Within r2SCAN, Cl substituting for Si at the (131) twin boundary in C54 TiSi2 (most stable site, one solute atom per 0.73 nm², with a the shortest axis and c the longest) is found to have a smallest Cl-Ti spacing around the Cl solute of 2.44 Å, a smallest Cl-Si spacing around the Cl solute of 2.74 Å, a QTAIM charge of the Cl solute of -0.78 e and a volume of the Voronoi polyhedron around the Cl solute of 15.7 Å3. The band of the bend of CH bonded to two C (mixed with the C-C stretch of CH bonded to two C; the highest in wavenumber of 9 such; one mode per cell) at the reacting site after the step OH* + aniline → NHPh* + H2O on hydroxylated monoclinic HfO2(-111) slab carrying 2.3 bridging and 2.3 terminal OH groups per square nanometer (cell area 1.3 nm²) was studied in PBEsol (remark: such values missed their lab check in r2SCAN+rVV10; the product may have lower forms), where its harmonic frequency equals 1467 cm^-1. a C dangling bond (backed by three Si) near the interface of nitrided SiO2 on 4H-SiC(11-20) (0.7 Å into the 4H-SiC from interface 2, total charge 0, reaction: C• + H2 → C-H + H) was studied in r2SCAN (remark: one path at one site in one model; the same calculation in HSE06 missed its lab check), where its EIS relative to neutral DB + H2(g) equals -0.01 eV, its TS energy referenced to the separated reactants, neutral dangling bond and gas-phase H2 equals 0.58 eV, its energy change from the isolated neutral dangling bond and gaseous H2 to the final state equals 0.17 eV and its ΔE_rxn (separated reactants → separated products) equals 0.26 eV. Within binary-encounter-Bethe (BEB) theory on Hartree-Fock orbitals with an ωB97M-V threshold, gaseous SiOF (name: fluorooxosilicon) (remark: not checked against measurements) is found to have a Maxwell-averaged electron ionisation rate coefficient ⟨σv⟩ at Te = 2 eV of 5.5e-17 m³/s, a Maxwell-averaged electron ionisation rate coefficient ⟨σv⟩ at Te = 3 eV of 5.7e-16 m³/s, a Maxwell-averaged electron ionisation rate coefficient ⟨σv⟩ at Te = 5 eV of 4.5e-15 m³/s and a Maxwell-averaged electron ionisation rate coefficient ⟨σv⟩ at Te = 10 eV of 2.7e-14 m³/s. an isolated neutral Mo–Bi atom pair (lowest-energy state found, with respect to the isolated atoms) was studied in scalar-relativistic CCSD(T) (remark: not checked against measurements), where its energy relative to the separated atoms at R = 0.5 Å equals 3992.2 eV, its energy relative to the separated atoms at R = 0.6 Å equals 2219.4 eV, its energy relative to the separated atoms at R = 0.7 Å equals 1297.7 eV, its energy relative to the separated atoms at R = 0.8 Å equals 773.7 eV, its energy relative to the separated atoms at R = 0.9 Å equals 476.2 eV and its energy relative to the separated atoms at R = 1 Å equals 304.3 eV. Within harmonic transition-state theory on optB88-vdW//rev-vdW-DF2, the reaction Ti(CH3CH(CH3)O)(NH3)* → Ti(NH3)* + CH3CH(CH3)O* on N/Ti-terminated TiN(100) (remark: the same calculation in rev-vdW-DF2 missed its lab check on barriers; a lower minimum than the products' lies just after the saddle) is found to have a 300 °C reverse rate constant per site at unit coverages, log10(k/s⁻¹) of 13.1. Within LDA, Al0.83Sc0.17N in the NaCl (B1) structure containing 12.5% indium on the metal sites (fully relaxed, single Al34Sc8In6N48 SQS) (remark: the same calculation in HSE06 missed its lab check) is found to have a computed bandgap energy (counting any defect levels) of 2.1 eV. Co at the coincidence interface of Cu(111) with Ti(0001) (most stable interstitial site, one solute atom per 0.66 nm², matched at 4:3 surface cells, rotated by 30°, Ti strained by -0.6% and -0.6%) was studied in r2SCAN (remark: not checked against measurements; an idealized interface, with no sites tried inside the Ti), where its impurity segregation energy with respect to the substitutional position in bulk Cu (negative = attractive) equals 0.88 eV. Within r2SCAN-D4//ωB97X-D3(BJ), an intermediate of the gas-phase reaction HN(CH3)2 + SiCl(OSiH3)3 → HCl + Si(OSiH3)3(N(CH3)2) (singlet, whose only reacting bonds are the old H-N and the new Si-N; second reactant: a molecular model of a chloride; surface modeled: silica) (remark: not checked against measurements) is found to have a relative enthalpy ΔH at 298 K (isolated reactants taken as zero) of -20.1 kJ/mol. Within r2SCAN+rVV10, butane adsorbed on bare Cu(111) (molecularly adsorbed at 1.14 per nm²) is found to have a shortest nonbonded H···Cu distance between adsorbate H and surface Cu of 2.37 Å and a largest change in C-H bond length on adsorption of 0.010 Å. The reaction N-H* + AlMe2(OiPr) → N-AlMe(OiPr)* + CH4 (first ligand exchange) on (0001) surface of β-Si3N4 covered by 6.0 NH2 and 6.0 NH per nm² (1.50 nm² surface cell) was studied in r2SCAN+rVV10, where its d(Al-N) of the new bond, product equals 1.77 Å. Within r2SCAN, an In atom (bonded to 4 O and 1 H; to 5 O without the defect; 1.93 Å from the defect) at an O vacancy holding one H (charge +1; as H on metal; the missing O was bonded to 3 In; nearest metals In at 1.9 Å, In at 2.2 Å, In at 2.8 Å, In at 3.3 Å and In at 3.6 Å) in amorphous In-Ga-Zn oxide (In:Ga:Zn = 10:1:1) (remark: such values missed their lab check, which had only other elements; a learned potential made the glass) is found to have a C_Q (e²qQ/h) of ¹¹⁵In of 281 MHz and an EFG tensor asymmetry of 0.33. Within r2SCAN+rVV10 on rescaled rev-vdW-DF2 geometries, Ge in place of one Ir atom 4.4 Å below the Al/Ir-terminated IrAl(110) surface (remark: the same calculation in rev-vdW-DF2 missed its lab check on pure metals) is found to have a formation energy of substitutional Ge on the Ir site (referenced to the elemental solids) of 3.65 eV. Within PBEsol, C hopping between interstitial positions in bixbyite Sc2O3 (path: the lowest for long-range travel, charge +4) (remark: not checked against measurements) is found to have a migration barrier Em of 1.72 eV. Within r2SCAN, the bcc W(110)–fcc Cu(111) heterointerface (interfacial O, Γ = 15.1 atoms/nm²) (from bottom to top, interface supercell of 14:18 surface cells, strain no more than 1.3%, close-packed rows 6° off those of the crystal before) (remark: this method missed its lab check; an idealized interface) is found to have a W_sep at the weakest cut of 0.94 J/m². Within r2SCAN+rVV10, a supported Ta cluster of 5 atoms on α-SiO2(101) (cristobalite) with 4.9 single SiOH/nm² (most stable isomer lying flat on the surface) (remark: may include a change of the surface itself; the flat form may be barely stable, or a saddle; the flat form isn't level) is found to have a minimum intra-cluster Ta-Ta bond length of 2.36 Å, a d_min to surface O of 2.10 Å, a total Bader charge of the cluster of 1.33 e, a Hirshfeld-partitioned net spin moment on the supported cluster of 1.1 Bohr magnetons and an E_adh, frozen free-cluster reference (positive = bound) of 3.42 eV. Within PBEsol on r2SCAN+rVV10 geometries, an isolated slab with 6 metal-atom layers built from bulk P21/c Hf0.5Zr0.5O2 in the (001) orientation (cations ordered in alternating Hf and Zr planes, 1 HCl per surface, in-plane cell area 27 Å²) (remark: not checked against measurements; sensitive to the arrangement of H) is found to have an absolute electrostatic potential energy difference between the vacuum regions on either side of the slab of 0.64 eV. Within DD-PBE0, a substitutional chlorine impurity (Cl_O) in amorphous In-Ga-Zn-O of composition In:Ga:Zn = 3:1:1 (where the host O had one 1.87 Å bond to Ga and three bonds to In of 2.18, 2.25 and 2.30 Å) (remark: a learned potential made the glass; not checked against measurements; one site in one model) is found to have an O-vacancy filling reaction energy vs. ½Cl2 (q_empty = 0, q_filled = +1, EF at CBM, favorable below zero) of -0.84 eV and an O-vacancy filling reaction energy vs. ½Cl2 (q_empty = +2, q_filled = +1, EF at CBM, favorable below zero) of -1.71 eV. Within r2SCAN, an O atom (bonded to 2 Ga and 1 Zn; 3.76 Å from the defect) at interstitial H (charge -1; as a hydroxyl; nearest metals Ga at 2.4 Å, Zn at 2.4 Å, Ga at 2.7 Å, Ga at 2.9 Å and Ga at 2.9 Å) in amorphous Ga-Zn oxide (Ga:Zn = 2:1) (remark: such values missed their lab check; a learned potential made the glass; metals trap two of the electrons, and in HSE06 such forms are almost never as stable as charge +1; includes a lasting rearrangement of the glass) is found to have a C_Q(¹⁷O) of 5.31 MHz and an EFG tensor asymmetry of 0.33. Within optB88-vdW on rev-vdW-DF2 geometries, an ordered monolayer of the thiol C18H38S (R-SH → RS* + ½ H2, R = octadecyl) on clean Mo(110) (surface density 4.09 molecules per nm², 2 in each cell) (remark: not checked against measurements; noisy by about 0.05 eV) is found to have a work function of the unfunctionalized surface of 4.85 eV. the reaction 10/3 NbSi2(s) + NbCp(CO)4(g) → 2 SiO2(s) + 13/3 NbC(s) + 14/3 SiC(s) + 5/2 H2(g) was studied in optB88-vdW//rev-vdW-DF2 (remark: this method missed its lab check, putting depositions too far uphill), where its electronic energy of reaction equals -15.47 eV, its thermodynamic driving force as ΔG of reaction at 200 °C, each gas at 1 bar equals -15.78 eV, its thermodynamic driving force as ΔG of reaction at 300 °C, each gas at 1 bar equals -15.72 eV and its thermodynamic driving force as ΔG of reaction at 400 °C, each gas at 1 bar equals -15.66 eV. An Ag interstitial in MgO was studied in r2SCAN with HSE06 band edges (remark: a lower state may be missing; less sure for a partly filled d or f shell; an unsure finite-size correction; the host's gap may be too narrow), where its double donor level (2+/+) above Ev equals 1.16 eV and its double donor level (2+/+) below Ec equals 5.38 eV. The reaction SiH3Cl(g) → SiH2Cl* + H* (dissociative adsorption) at facing atoms of two dimer rows (bare Si and bare Si) on (2×1) Si(001) at zero adsorbate coverage (2.36 nm² supercell) was studied in transition-state theory on HSE06-D3(BJ)//r2SCAN+rVV10 (remark: r2SCAN+rVV10 missed its lab check on barriers), where its log10 of the reaction rate per free site (s⁻¹) from the gas phase at 1 Torr and 600 °C equals 4.4, its log10 of the reaction rate per free site (s⁻¹) from the gas phase at 1 Torr and 800 °C equals 4.0 and its log10 of the reaction rate per free site (s⁻¹) from the gas phase at 1 Torr and 1000 °C equals 3.7. An O atom (neighbours Ga at 1.85 Å (which has 4 O), Ga at 1.86 Å (4 O), Zn at 1.90 Å (3 O); 2.54 Å from the defect) at interstitial H (charge 0; as H on metal; nearest metals Zn at 1.7 Å, In at 2.6 Å, In at 2.8 Å, In at 3.0 Å and Ga at 3.2 Å) in underdense amorphous InGaZnO4 of density 4.75 g/cm³ was studied in LAK on r2SCAN geometries (remark: a learned potential made the glass; the structure isn't a minimum in HSE06; this form is never the stable one in HSE06), where its A_iso(¹⁷O) equals -23.2 MHz, its principal ¹⁷O HFCC (smallest in magnitude) equals -6.2 MHz, its intermediate-magnitude principal value of the ¹⁷O hyperfine tensor equals -6.4 MHz and its ¹⁷O hyperfine principal value (largest in magnitude) equals -57.0 MHz. a single W adatom on W(110) with 25% of the surface-layer atoms replaced by Si was studied in transition-state theory on PBEsol with r2SCAN+rVV10's prefactor (remark: not checked against measurements; the added element's arrangement is assumed), where its k_hop per path along the easiest direction (T = 25 °C) equals 1.6e-11 s⁻¹, its k_hop per path along the easiest direction (T = 100 °C) equals 7.8e-07 s⁻¹, its k_hop per path along the easiest direction (T = 250 °C) equals 0.17 s⁻¹ and its k_hop per path along the easiest direction (T = 400 °C) equals 160 s⁻¹. One Cl2 molecule in amorphous C96H54 (a-C:H, [H] = 36 at.%) (lowest-energy site in one cell, centered 2.29 Å from the nearest atom of the pristine glass, shortest contact Cl–H 2.06 Å) was studied in PBE0-D3(BJ) on r2SCAN+rVV10 geometries (remark: not checked against measurements; the glass is a bond-switching model; for the intact gas, which may also react with the glass), where its incorporation energy relative to the isolated gas species (negative if bound) equals 0.78 eV. the gas-phase dissociative ionization e⁻ + Si(vinyl)Cl3 → SiCl3 + C2H3⁺ + 2 e⁻ was studied in ωB97M-V//ωB97X-D3(BJ) (remark: not checked against measurements), where its thermochemical reaction threshold ΔE(0 K) equals 12.81 eV. the reaction cyclo[CCHCH2CHCHCHCH2CH]* + O* → cyclo[CCCH2CHCHCHCH2CH]* + OH* on Rh(111) was studied in r2SCAN+rVV10//rev-vdW-DF2 (remark: the same calculation in rev-vdW-DF2 missed its lab check; the slab's lower magnetic state isn't used), where its activation barrier with respect to the separately adsorbed reactants equals 1.43 eV. an O vacancy in amorphous In-Ga oxide (In:Ga = 1:5) (mean over 13 sites with 3 Ga around the O site) was studied in HSE06 (remark: a learned potential made the glass; not checked against measurements), where its lowest vacancy hopping barrier for a single hop in the +2 charge state equals 0.73 eV. Within r2SCAN, the C40 TaSi2(0001) / 7 atomic planes of N-terminated rock-salt TiN(111) / C40 TaSi2(0001) junction (listed from the bottom up, matched at 3:7:3 surface cells, strained by up to 3%, each crystal's close-packed rows turned from the last one's by 17° then 17°) (remark: an idealized interface) is found to have an interplanar spacing across the interface between the lower TaSi2 and the TiN of 1.66 Å, a shortest Si-N distance across the bottom TiN/TaSi2 interface of 1.84 Å, a shortest Si-Ti distance across the bottom TiN/TaSi2 interface of 2.90 Å, a shortest Ta-N distance across the bottom TiN/TaSi2 interface of 2.05 Å and a shortest Ta-Ti distance across the bottom TiN/TaSi2 interface of 2.81 Å. Within r2SCAN + Boltzmann transport with electron-phonon scattering, CrB-type AlHf (lattice constants a < c < b) (remark: this method missed its lab check on Hall coefficients for a constant mean free path; so anisotropic that a polycrystal's value can lie far from the mean) is found to have a weak-field ordinary Hall coefficient at 295 K with the magnetic field along the a axis of 12.2 ×10⁻¹⁰ m³/C, an ordinary Hall effect (OHE) coefficient in a weak b-axis magnetic field at 295 K (negative for electrons) of 0.880 ×10⁻¹⁰ m³/C, a weak-field ordinary Hall constant at 295 K for a c-axis field (positive if hole-like) of 1.77 ×10⁻¹⁰ m³/C, an ordinary Hall coefficient R0 in the weak-field limit at 295 K, averaged over directions (negative for electron-like carriers) of 4.95 ×10⁻¹⁰ m³/C and a phonon-limited Hall mobility at 295 K from direction-averaged transport coefficients of 20 cm² V⁻¹ s⁻¹. the reaction ScCp2Cl* + H* → ScCpCl* + CpH* on Al/Sc-terminated Al3Sc(111) was studied in harmonic transition-state theory on r2SCAN+rVV10//rev-vdW-DF2 (remark: the same calculation in rev-vdW-DF2 missed its lab check on barriers; DFT didn't follow the whole path; an earlier saddle may be higher), where its log10 of the forward rate constant in s⁻¹ at 200 °C, per site at unit coverages equals 6.0, its log10 of the forward rate constant in s⁻¹ at 300 °C, per site at unit coverages equals 7.1, its log10 of the forward rate constant in s⁻¹ at 400 °C, per site at unit coverages equals 7.9 and its 300 °C reverse rate constant per site at unit coverages, log10(k/s⁻¹) equals 8.7.